Computed values

* elementary step Si3H8* → SiH3SiHSiH3* + H* on the Si-terminated (10-12) surface of TaSi2 at a preadsorbed Si coverage of 11.8 nm⁻², slab area 1.53 × 10⁻¹⁴ cm² per cell: rev-vdW-DF2 (remark: this method missed its lab check on clean surfaces' barriers; it binds differently on the clean surface) transition-state energy relative to that on the clean surface, both referenced to the gas phase 0.68 eV
* unfunctionalized AlN(10-10), ordered monolayer of the carboxylic acid C13H10O2 (R-COOH → RCOO* + H*, R = biphenyl-4-yl, H* on a surface anion): r2SCAN+rVV10 on rev-vdW-DF2 geometries (remark: this kind of calculation missed its lab check) most stable coverage by energy per molecule (among 2.59, 3.24 and 4.32) 3.24 molecules/nm²
* aqueous cleavage of the Ge-H bond of Ge(GeH3)3-H (a cluster model of germanium) by F⁻ with NH4⁺, 3 more waters included explicitly, 1 mol dm⁻³ etchant with its components already associated, proceeds directly with no adduct: PBE0-D3(BJ)/SMD//B3LYP-D4 (remark: this method missed its lab check; ωB97M-V's barriers for Ge and SiGe are far above those from measured etch rates) free energy of activation ΔG_act (25 °C, max. rise from reactants or any prior minimum) 144.7 kJ/mol, common logarithm of the transition-state theory (TST) rate per bond per second with 1 molar pre-associated etchant at 25 °C -12.6
* cubic indium oxide, bromine dopant on an oxygen site (BrO), total magnetic moment 0 μB for q = +3 and 1 μB for q = +2: HSE06 hybrid DFT configuration-coordinate difference ΔQ between the q = +3 and q = +2 equilibrium geometries 5.54 amu^½ Å, maximum atomic displacement between charge states +3 and +2 0.34 Å